ordered Cd₀.₄Zn₀.₆Se₀.₈Te₀.₂(100) surface [#44], 6.3 Å thick film
functional: GGA-PBE
mean nearest-neighbour (NN) spacing: 2.529 Å
geometric slab thickness excluding atomic radii: 4.942 Å
separation of the closest pair of atoms: 2.444 Å

1T-HfSe₂, nanosheet, 1-layer
functional: r²SCAN
electron affinity (EA): 4.96 eV

H-LaBO₃(010) surface, 7.7 Å thick film
functional: GGA-PBE
mean nearest-neighbour (NN) spacing: 1.570 Å
geometric slab thickness excluding atomic radii: 7.081 Å
separation of the closest pair of atoms: 1.363 Å

scandium aluminum oxide (ScAlO₃) [#161]
functional: GGA-PBE
bulk modulus: 178 GPa
measured: ScAlO3 (orthorhombic perovskite, Pnma): bulk modulus 232 GPa (298 K)